Calculated properties

formula & space group & system & functional & remark & result \\
\hline
Cu-for-Mo substitution at the coincidence interface of N-terminated wurtzite AlN(000$\bar{1}$) on tetragonal MoSi$_{2}$(110) & - & one solute atom per 0.71 nm², matched at 4:9 surface cells, rotated by 0.1°, AlN strained by -2.8% and -3.1% & r²SCAN & not checked against measurements; an idealized interface, with no sites tried inside the AlN; may depend strongly on the coverage; the conductor would break within itself first; the fracture surfaces are metastable & bulk-to-free-surface segregation energy of a substitutional solute, bulk MoSi$_{2}$ to MoSi$_{2}$ fracture surface (negative ⇒ segregation favoured) -4.33 eV \\
diamond cubic Si & Fd-3m & Sb on Si's site next to a vacancy of Si, in its lowest form at each charge & r²SCAN & the spin is unsure & relaxation volume in charge state +1 with the Fermi level at the valence band maximum -4.2 Å³; ΔV$_{rel}$ (q = +1, E$_{F}$ = E$_{C}$) -7.1 Å³; lowest (most negative or least positive) strain derivative of the formation energy among defect orientations, (001) biaxial tension, charge state +1, Fermi level at the valence band maximum -33 meV/%; (dE_f/dε_∥)_max over orientations, (001) biaxial strain, tension positive, q = +1, E$_{F}$ = E$_{VBM}$ 164 meV/%; strain derivative of the defect formation energy for uniaxial stress along [110] (tensile strain positive), charge state +1, E$_{F}$ at the VBM, minimum over defect orientations -46 meV/%; max. dE_f/dε over orientations (uniaxial stress ∥ [110], tensile ε > 0, q = +1, E$_{F}$ = E$_{VBM}$) 117 meV/% \\
otherwise H-covered InN(0001) & - & reaction OH* + H* → O* + H2(g) (elimination from an adsorbed fragment; the group's H leaves with the other site's H) at two neighbouring top atoms (In-OH and In-H), H on three top atoms in four, 1.30 nm² cell & ωB97M-V//r2SCAN+rVV10 & not checked against measurements; the surface rearranged as it relaxed & reaction energy ΔE$_{r}$ to the isolated products 1.32 eV; energy of reaction to the adsorbed products (desorption not included) 1.17 eV; energy cost of desorbing the gaseous product from the surface 0.16 eV \\
reaction Si2H6* + F* → SiH3SiH2* + HF* on Ru/Si-terminated CsCl-type RuSi(110) precovered with 12.3 F per nm² & - & 0.97 nm² cell & r2SCAN+rVV10//rev-vdW-DF2 & the same calculation in rev-vdW-DF2 missed its lab check on clean surfaces' barriers; the layer has a lower arrangement that the search missed; the surface itself rearranges; the layer rearranges into a lower form than its reference; may include a further rebuilding of the surface; only an estimate, as no saddle converged; it binds differently on the clean surface & ΔΔE_TS (covered − clean, each vs. gas phase) 2.62 eV \\
4H-CSi & P6$_{3}$mc, #186 & vanadium incorporated on the Si sublattice paired with Cl incorporated on the C sublattice, on the quasi-cubic site of C and the quasi-cubic site of Si, net spin 1 μB at charge +3 and 2 μB at charge +2 & r²SCAN & such energies were too low in their lab check & vertical emission energy for radiative capture of an electron by the defect in charge state +3 1.76 eV; vertical valence-band-to-defect transition energy, initial charge +3 0.85 eV \\
C diffusion along the Σ13 (431)[-111] symmetric tilt grain boundary in fcc Cu & - & - & r²SCAN & this method missed its lab check & substitutional C energy relative to the most stable C site there 0.00 eV; relative stability of the C interstitial (energy above the lowest-energy C state there) 0.01 eV \\
Ag on Zr's site in amorphous Zr41Si11N48 & - & mean over sites & PBEsol on r2SCAN geometries & not checked against measurements; a learned potential made the glass; some hops differ from the host atom's; some hops don't start from their lowest state; sites were chosen for an easy hop of the host's atom & binding energy with an adjacent zirconium vacancy, positive when binding is favorable -0.66 eV; difference in vacancy-mediated diffusion activation energy from Zr self-diffusion, taken as barrier difference less vacancy binding energy -0.92 eV \\
C & Fd-3m & B on C's site next to Be on C's site, charge -1, atom: Be with 3 C at 1.60 Å and 1 B at 2.02 Å, part of the defect & PBEsol ΔSCF on r2SCAN geometries & such values missed their lab check, which had only other elements; one k-point can split like atoms by about 0.3 eV & ΔE$_{B}$(Be 1s) relative to Be_C (q = -2) 2.92 eV \\
atomic N adsorbed on bare Ge(111), with adatoms and rest atoms (2×2) & - & coverage 0.60 per nm² & RPBE-D3//r2SCAN+rVV10 & the same calculation in r2SCAN+rVV10 missed its lab check; a bond of the surface opens & E$_{ads}$ (negative for stable adsorption) -3.84 eV; adsorption energy relative to ½ N$_{2}$ 1.22 eV \\
zinc-blende ZnS & F-43m & Cl on S's site next to interstitial H, charge 0, C2v symmetry, atom: the defect's H, with 2 Zn as neighbours & r²SCAN & - & highest single-atom vibrational wavenumber with all other atoms frozen 1633 cm^-1; second-highest vibrational wavenumber from the single-atom partial Hessian (all other atoms frozen) 869 cm^-1; ν̃_E (softest axis, all other atoms fixed) 691 cm^-1 \\
the reaction CoH(PF3)4* → CoH(PF3)3* + PF3* on Si-terminated CoSi2(111) precovered with 4.7 I per nm² & - & 1.49 nm² cell & harmonic transition-state theory on r2SCAN+rVV10//rev-vdW-DF2 & the same calculation in rev-vdW-DF2 missed its lab check on clean surfaces' barriers; only an estimate, as no saddle converged; may be too fast, as any rise to the separated fragments isn't counted & log10 of the forward rate constant in s⁻¹ at 200 °C -9.2; log10 of the forward rate constant in s⁻¹ at 300 °C -5.1; log10 of the forward rate constant in s⁻¹ at 400 °C -2.2; common logarithm of the reaction probability per surface collision from the gas phase at 300 °C, layer blocking not included -18.2 \\
(101)-oriented alpha-cristobalite SiO$_{2}$ with 4.9 Q3 Si-OH surface sites per nm² & - & band of the bend of OH bonded to Si (mixed with the Si-O stretch of OH bonded to Si; motion of the slab's own bonds; the higher in wavenumber of 2 such; one mode per cell) at the reacting site before the step O-MoCl4* + H2O → O-MoCl3(OH)* + HCl (earlier: MoCl5 binds at O-H and loses Cl as HCl), 1.6 nm² cell & PBEsol & not checked against measurements & integrated IR absorption intensity per cell, polarised along the surface normal 15 km/mol \\
(110)-oriented rock-salt MgO/ZnO superlattice & - & 2 and 2 cation planes in turn, stress-free, space group Pmmn, pseudocubic axes a ≤ b & PBEsol on r2SCAN+rVV10 geometries & this method missed its lab check & a-axis high-frequency permittivity ε$_{∞}$ 4.02; b-axis optical permittivity 4.02; optical dielectric constant along the c axis 4.20 \\
B3 AlSb & - & Ba incorporated on the Al sublattice (BaAl) & r2SCAN+rVV10 & - & unpaired-electron count n$_{unp}$ at a net charge of +1 0.0; unpaired-electron count n$_{unp}$ at a net charge of 0 1; unpaired-electron count n$_{unp}$ at a net charge of -1 0.0; local magnetic moment on the Ba atom in charge state 0, within its PAW sphere 0.03 Bohr magnetons \\
gaseous nHexNH2 & - & name: hexylamine & G0W0@ωB97X-D3(BJ)//ωB97X-D3(BJ) & - & electron binding energy of occupied level 1, numbered downward from the highest with degenerate levels taken together 9.6 eV; electron binding energy of occupied level 2, numbered downward from the highest with degenerate levels taken together 11.3 eV; electron binding energy of occupied level 3, numbered downward from the highest with degenerate levels taken together 11.8 eV; electron binding energy of occupied level 4, numbered downward from the highest with degenerate levels taken together 11.9 eV; electron binding energy of occupied level 5, numbered downward from the highest with degenerate levels taken together 12.4 eV; electron binding energy of occupied level 6, numbered downward from the highest with degenerate levels taken together 12.9 eV \\
In-Zn-O in the amorphous phase (In:Zn at. ratio 2:1) & - & O atom (neighbours Zn at 2.03 Å (which has 4 O), Zn at 2.08 Å (4 O), In at 2.09 Å (5 O), In at 2.17 Å (5 O); 3.36 Å from the defect) at an O vacancy (charge +2; the missing O was bonded to 3 In; nearest metals In at 2.0 Å, In at 2.3 Å, Zn at 3.3 Å, In at 3.3 Å and In at 3.6 Å) & LAK ΔSCF on r2SCAN geometries & not checked against measurements; a learned potential made the glass; the structure isn't a minimum in HSE06; includes a lasting rearrangement of the glass; without the cell's charged background, about 0.2 eV higher per unit of positive charge & O 1s XPS binding energy shift vs. the mean over O atoms in the defect-free film -0.13 eV \\
β-Ga2O3 & C2/m & K on Ga's site, on the Ga site with 4 O neighbours at a mean 1.84 Å, net spin 4 μB at charge +2 and 3 μB at charge +1, in a metastable form at charge +1 & DD-r2SCAN & the same atoms are lower as another defect; the spin is unsure; such values missed their lab check & PL FWHM (0 K, electron capture, initial charge +2) 0.58 eV \\
m-HfO$_{2}$ & - & Cu–Al defect pair (Cu$_\text{i}$–Al$_\text{Hf}$), charge -1, spin 1/2, about C1 symmetry, nucleus: Hf with 7 O at 2.07 to 2.26 Å and 1 Cu at 2.71 Å, 2.71 Å from the atom with the most spin & r2SCAN on HSE06 geometries & hardly checked against measurements for such a metal; this charge is never the stable one; the orbital term is left out, and may be large; the isotropic part lacks core polarization & ¹⁷⁷Hf Fermi contact hyperfine interaction -1.23 MHz; ¹⁷⁷Hf anisotropic hyperfine parameter b (A∥ = a + 2b) 3.92 MHz \\
Ru & P6$_{3}$/mmc, #194 & Al_Ru-O_i pair, 96-site supercell, 2.90 Å apart, sharing 3 host neighbours, O beside 4 Ru & PBEsol on rescaled r2SCAN geometries & not checked against measurements & binding energy (positive for attraction) -0.100 eV \\
a 4-atom In cluster on TiN(111), with a full layer of F in the places of the next N & - & unreacted with the surface & PBEsol & the same calculation in r2SCAN+rVV10 missed its lab check; an idealized termination & flat-lying to heaped or upright conversion energy 0.37 eV \\
Ga-Zn-O in the amorphous phase (Ga:Zn at. ratio 1:2) & - & O atom (neighbours Zn at 1.91 Å (which has 4 O), Zn at 1.94 Å (4 O), Zn at 1.96 Å (4 O), Ga at 2.05 Å (4 O)), defect-free, quenched sample 7, 1 eV broadening, energy scale calibrated to ZnO's measured peak & r2SCAN with a full core hole & not checked against measurements; a learned potential made the glass & peak absorption cross section at the oxygen K edge (1st peak out of 2) 1.17 Mb; σ$_{abs}$ at O K-edge peak 2 of 2 0.42 Mb \\
clean (100) surface of MgO & - & surface Mg atom (bonded to 5 O, and to O of the adsorbate; 0.1 Å above the adsorbate-free surface's top heavy atom; one of 2 alike) beside reacted hexafluoroacetylacetone (enol) (split into C5HF6O2 (on Mg) and H (on O)), coverage 0.71 per nm² & r2SCAN ΔSCF on r2SCAN+rVV10 geometries & its lab check passed, but had no case like this; its calibration, in a metal, may not carry over; other products may be lower & Mg 2p3/2 binding energy (referenced to the vacuum level of the adsorbate-free surface, calibrated to one measured line) 54.02 eV \\
individual C atom on the (110) surface of Rh & - & - & r2SCAN+rVV10 & not checked against measurements; the slab's magnetism may be an artefact & E$_{b}$ of the adatom relative to the free atom (negative = bound) -7.545 eV \\
amorphous InGaZnO4 of low density (5.53 g/cm³) & - & O atom (neighbours Zn at 1.98 Å (which has 4 O), In at 2.15 Å (6 O), In at 2.40 Å (6 O), In at 2.40 Å (5 O)), defect-free, quenched sample 6, 1 eV broadening, energy scale calibrated to ZnO's measured peak & r2SCAN with a full core hole & not checked against measurements; a learned potential made the glass & peak absorption cross section at the oxygen K edge (1st peak out of 2) 1.03 Mb; σ$_{abs}$ at O K-edge peak 2 of 2 0.84 Mb \\
reaction Pt(CH2CHCH2)2* → Pt(CH2CHCH2)(CH2CHCH)* + H* on Si-terminated PtSi(011) (axes b < a < c) precovered with 3.8 N(CH3)2 per nm² & - & 1.58 nm² cell & RPBE//rev-vdW-DF2 & it binds differently on the clean surface & ΔΔE_TS (covered − clean, each vs. gas phase) 4.25 eV \\
amorphous In-Ga-Zn oxide (In:Ga:Zn = 2:1:3) & - & O atom (bonded to 3 In and 1 Zn; 2.62 Å from the defect) at interstitial H (charge -1; as a hydroxyl; nearest metals Zn at 2.5 Å, In at 2.5 Å, Zn at 2.5 Å, Zn at 2.6 Å and In at 2.7 Å) & LAK on r2SCAN geometries & such values missed their lab check; a learned potential made the glass; it may ionize in a larger cell; metals trap two of the electrons, and in HSE06 such forms are almost never as stable as charge +1 & oxygen-17 quadrupolar coupling C_Q 1.75 MHz \\
amorphous ZrO2 & - & reaction Zr-O + HBr → Zr-Br + H-O of one molecule with one Zr-O bond, at one 2.38 Å bond picked as typical, with the attacked Zr bonded to 6 O, and the leaving O to 4 Zr at angles of 86°, 92° and 92° to the bond & r2SCAN+rVV10 & this method missed its lab check on reaction energies; a learned potential made the glass; other bonds change too; the search is unsure in glasses with a metal; the molecule falls apart with no barrier & Gibbs free energy of reaction at 25 °C with each gas at 1 bar 2.53 eV; Gibbs free energy of reaction at 400 °C with each gas at 1 bar 3.17 eV; Gibbs free energy of reaction at 900 °C with each gas at 1 bar 4.01 eV \\
TaN & P-6m2 & free-standing 3.03 nm thick (0001) film, 21 atomic layers, both faces Ta-terminated & PBEsol on rescaled r2SCAN geometries & this method missed its lab check on elements' work functions & work function Φ 5.17 eV \\
luzonite-type AlAs$_{4}$Ga$_{3}$ & - & Bi incorporated on the Ga sublattice (BiGa), an ordered alloy & r2SCAN with HSE06 band edges & a charge may not be stable & highest stable defect charge state 2 e \\
amorphous phase of GeS$_{2}$ & - & one HF molecule, at one cell's bottleneck, centred 3.3 Å from the nearest atom of the undisturbed glass, closest contact H to S 2.70 Å & rev-vdW-DF2 on r2SCAN+rVV10 geometries & not checked against measurements; a learned potential made the glass & activation energy for permeation, from the gas phase to the top of the easiest path through the glass -0.25 eV; migration barrier from the lowest-energy site to the highest saddle point on the most favorable path through the glass 0.33 eV \\
amorphous indium gallium zinc oxide with an atomic ratio of In:Ga:Zn = 1:1:4 & - & O atom (bonded to 2 Ga and 2 Zn; 3.15 Å from the defect) at interstitial H (charge -1; as H on metal; nearest metals Zn at 1.8 Å, Ga at 1.8 Å, Zn at 2.2 Å, Zn at 2.5 Å and Zn at 2.7 Å) & LAK on r2SCAN geometries & such values missed their lab check; a learned potential made the glass; usually not the lowest form at this charge & oxygen-17 quadrupolar coupling C_Q 0.99 MHz \\
an extra H atom in amorphous W4N & - & in one cell, at the highest saddle of the easiest endless path, with nearby atoms W 1.85, W 1.87, W 1.88 Å away, without zero-point energy & PBEsol on rescaled r2SCAN geometries & not checked against measurements; for H in metallic glasses such barriers are mostly above the measured ones; a learned potential made the glass & permeability activation energy E$_{Φ}$ per atom referenced to H$_{2}$(g) 0.40 eV; E$_{a}$ for diffusion 0.84 eV \\